{"formula": "non-crystalline Al2O3 carrying 7.2 OH per nm² of surface", "case": "Si atom (bonded to 3 O and C) of intact adsorbed (3-aminopropyl)triethoxysilane, surface coverage 0.45 nm⁻²", "xc": "r2SCAN+rVV10", "remark": "one small patch, and a learned potential made the glass; the surface is metastable, as it has a lower form", "shortest bond length Si-O [Å]": 1.62, "longest bond length Si-O [Å]": 1.66, "bond length Si-C [Å]": 1.86, "height above the adsorbate-free surface's top heavy atom [Å]": 1.9}